DFT results

According to rev-vdW-DF2, the band of the Si-O stretch of OH bonded to Si (2 modes per cell) at the reacting site after the step O-MoCl4* + H2O → O-MoCl3(OH)* + HCl (earlier: MoCl5 binds at O-H and loses Cl as HCl) on hydroxylated α-cristobalite SiO₂(101) (single silanols, 4.9 OH/nm²) (simulation cell of 1.6 nm²) (remark: such values missed their lab check in r2SCAN+rVV10; the product may have lower forms) has an intensity-weighted band center in the harmonic approximation of 887 cm-1.